Simulation summary

Task: estimate the rev-vdW-DF2 result for S-site Cu in free-standing 2H-WS2 single layer (remark: not checked against measurements).
Answer: formation energy when neutral (from fcc Cu and α-S) 3.86 eV

Q: What does ωB97M-V/SMD//B3LYP-D4 give for the conversion of HF and SiH2(OH)(SiH2SiH3) to SiH2F(OH) and Si2H6 in an aqueous medium (undissociated species, c = 1 mol/L, pure H2O as implicit solvent only) (remark: checked against only a few measurements; the continuum hydrates HF too weakly)?
A: The ΔrG(25 °C) is -149.0 kJ/mol and the electronic energy of reaction is -141.8 kJ/mol.

Q: What does r²SCAN + Landauer transport give for Ni-site Al in the Σ5 (210)/[001] symmetric tilt GB of NiAl with the CsCl structure (5.45 at/nm² of solute) (remark: this method missed its lab check on pure metals' clean boundaries; the solute changed the boundary's structure; may not be converged)?
A: The ΔγGB (specific resistance change from the clean GB) is 0.267 fΩ m², the ASR (area-specific resistance) is 1.08 fΩ m², the ⟨R⟩, average electron reflection probability is 52.4 % and the Landauer conductance per unit area is 0.4835 ×10¹⁵ S/m².

Task: estimate the ωB97M-V/C-PCM//B3LYP-D4 result for the aqueous cleavage of the Si-O bond of Si(OSi(OH)3)(OH)2-OSi(OH)3 (a cluster model of SiO2) by HF2⁻ (3 added explicit waters, c(etchant) = 1 mol/L, along the associative path) (remark: this method missed its lab check).
Answer: ΔG(separated reactants → reactant complex) at 25 °C -16.0 kJ/mol, Gibbs free energy of the first transition state (Si-F bond formation and H transfer) relative to the separated reactants at 25 °C 28.4 kJ/mol, free energy of intermediate 1 (adduct) at 25 °C with respect to the separated reactants 20.1 kJ/mol, Gibbs free energy change from the separated reactants to the second intermediate, an adduct, at 25 °C 19.1 kJ/mol, TS3 free energy vs. free reactants (Si-O bond rupture, 25 °C) 25.0 kJ/mol and Gibbs free energy change from the separated reactants to the product complex at 25 °C -9.9 kJ/mol